Mo in Im-3m, Cu-B pair (Cu on Mo's site and interstitial B), 108-site supercell
functional: RPBE on rescaled r²SCAN geometries
remark: not checked against measurements; the interaction reaches far, so further shells and periodic images may matter; only an order of magnitude, with no vibrational entropy
equilibrium log₁₀[c_pair/(c1 c2)] in dilute solution at 100 °C (c1 and c2 for unpaired atoms, all concentrations per host atom): 11.9
equilibrium log₁₀[c_pair/(c1 c2)] in dilute solution at 400 °C (c1 and c2 for unpaired atoms, all concentrations per host atom): 6.7